Calculated properties

| Formula | Space group | Case | Functional | Remark | Result |
|---|---|---|---|---|---|
| L10 AuCu(110) | P4/mmm | film thickness 12.0 Å | PBEsol | - | density of states within about 0.2 eV of the Fermi level 0.356 states/eV per atom |
| AlCNb2 MAX phase | P6_3/mmc | - | PBEsol | - | density of states within about 0.2 eV of the Fermi level 0.395 states/eV per atom |
| fluorite-type CoSi2 | Fm-3m | (111) surface, 6.1 Å film | PBE | - | density of states within about 0.2 eV of the Fermi level 0.552 states/eV per atom |
| TaW intermetallic | - | (010) surface slab, approx. thickness: 9 Å, orientation: {110} (parent cubic basis), substitution: Nb for outermost Ta | PW91 | - | density of states within about 0.2 eV of the Fermi level 0.793 states/eV per atom |
| titanium molybdenum nitride (TiMoN2) | P-6m2 | (11-20)-oriented surface, film thickness 7.1 Å | PBE | - | density of states within about 0.2 eV of the Fermi level 0.640 states/eV per atom |
| cobalt nickel germanide (CoNiGe2) | Pmn2_1 | (010)-oriented surface, film thickness 21.3 Å | r2SCAN | - | density of states within about 0.2 eV of the Fermi level 0.504 states/eV per atom |
| Pd(111) | Fm-3m | film thickness 13.7 Å | revPBE | - | density of states within about 0.2 eV of the Fermi level 2.315 states/eV per atom |
| Ag | - | (0001) surface slab, approximately 7 Å thick | PBEsol | - | density of states within about 0.2 eV of the Fermi level 0.299 states/eV per atom |
| white tin (Sn) | - | (110)-oriented surface, film thickness 4.1 Å | PBEsol | doubtful: the k-mesh, or the interpolation on it, may be too coarse | density of states within about 0.2 eV of the Fermi level 0.646 states/eV per atom |
| ordered CdS0.5Se0.5(110) | P4/mmm | film thickness 8.2 Å | LDA | - | density of states within about 0.2 eV of the Fermi level 0.151 states/eV per atom |
| Nb2WMo3 | Cmm2 | (010) surface, 4.5 Å film | PBE | - | density of states within about 0.2 eV of the Fermi level 1.087 states/eV per atom |
| CN4Nb5(110) | I4/m | film thickness 9.9 Å | r2SCAN | - | density of states within about 0.2 eV of the Fermi level 0.411 states/eV per atom |
| ordered W0.5Mo0.5Si2(100) | C2/m | film thickness 8.1 Å | RPBE | - | density of states within about 0.2 eV of the Fermi level 0.536 states/eV per atom |
| RhCoPt2 intermetallic | C2/m | (010)-oriented surface, film thickness 8.1 Å | PBEsol | - | density of states within about 0.2 eV of the Fermi level 1.632 states/eV per atom; spin polarisation near the Fermi level -20.39 %; largest spin moment on one atom 2.072 μB |
| GeSiW | - | (100) surface slab, approximately 8 Å thick | PBE | - | density of states within about 0.2 eV of the Fermi level 0.556 states/eV per atom |
| V2MoRu intermetallic | Fm-3m | (110)-oriented surface, film thickness 8.5 Å | PBEsol | - | density of states within about 0.2 eV of the Fermi level 0.839 states/eV per atom |